DFT results

compound  symmetry  method  remark  energy difference ΔE with respect to the wurtzite phase [meV/atom]
GaN  P6_3/mmc, hexagonal  DFT-PBE  -  607.8
rock-salt AlN  -  DFT-PBEsol  -  103.6
CdS  P-6m2, hexagonal  optB88-vdW  -  284.4
InN  P6_3/mmc, hexagonal  RPBE  doubtful: it includes the strain energy of another functional's geometry  397.3